At the DD-RSH-CAM level, Cu on Zr's site in monoclinic ZrO2 (P21/c) (remark: a further charge may be stable; this method missed its lab check) shows a lowest stable charge state q of -3 e.